Simulation summary

1. rhombohedral Ag(10$\bar{1}$1) surface in R$\bar{3}$m, 12.3 Å film: PW91 γ$_{surf}$ 0.92 J m⁻² [observed: Ag (Fm-3m): mean surface energy = 1.14 J/m² (crystal-vapor)]